{"compound": "TlIF6", "space_group": "R-3", "method": "r2SCAN", "m_h* along the heaviest direction [m_e]": 5.02, "VB1–VB2 splitting at the VBM [eV]": 2.33, "smallest splitting between the lowest and next conduction bands near the conduction band minimum [eV]": 0.28, "minimum energy spacing between the highest and second-highest valence bands near the band edge [eV]": 1.80}
{"compound": "Cs2GeCl6", "space_group": "Fm-3m", "method": "r2SCAN+rVV10", "m_h* along the heaviest direction [m_e]": 2.72, "VB1–VB2 splitting at the VBM [eV]": 0.00, "smallest splitting between the lowest and next conduction bands near the conduction band minimum [eV]": 4.26, "minimum energy spacing between the highest and second-highest valence bands near the band edge [eV]": 0.00}
{"compound": "Li2GeF6", "space_group": "P-31m", "method": "r2SCAN+rVV10", "m_h* along the heaviest direction [m_e]": 22.86, "VB1–VB2 splitting at the VBM [eV]": 0.18, "smallest splitting between the lowest and next conduction bands near the conduction band minimum [eV]": 5.00, "minimum energy spacing between the highest and second-highest valence bands near the band edge [eV]": 0.00}
{"compound": "BiCdO2Br", "space_group": "P2_1/m", "method": "r2SCAN+rVV10", "m_h* along the heaviest direction [m_e]": 4.18, "VB1–VB2 splitting at the VBM [eV]": 0.71, "smallest splitting between the lowest and next conduction bands near the conduction band minimum [eV]": 0.98, "minimum energy spacing between the highest and second-highest valence bands near the band edge [eV]": 0.44}